Simulation summary

gaseous Al(nPr)Cl (name: chloro(propyl)aluminium) was studied in binary-encounter-Bethe (BEB) theory on Hartree-Fock orbitals with an ωB97M-V threshold (remark: not checked against measurements), where its ionization rate constant K_iz for Maxwellian electrons at T_e = 2 eV equals 6.6e-16 m³/s, its ionization rate constant K_iz for Maxwellian electrons at T_e = 3 eV equals 4e-15 m³/s, its ionization rate constant K_iz for Maxwellian electrons at T_e = 5 eV equals 2.2e-14 m³/s and its ionization rate constant K_iz for Maxwellian electrons at T_e = 10 eV equals 1.1e-13 m³/s. Within binary-encounter-Bethe (BEB) theory on Hartree-Fock orbitals with an ωB97M-V threshold, gaseous Te(SiMe3)F (name: fluoro(trimethylsilyl)tellurium) (remark: not checked against measurements) is found to have an ionization rate constant K_iz for Maxwellian electrons at T_e = 2 eV of 7.5e-16 m³/s, an ionization rate constant K_iz for Maxwellian electrons at T_e = 3 eV of 4.8e-15 m³/s, an ionization rate constant K_iz for Maxwellian electrons at T_e = 5 eV of 2.7e-14 m³/s and an ionization rate constant K_iz for Maxwellian electrons at T_e = 10 eV of 1.3e-13 m³/s.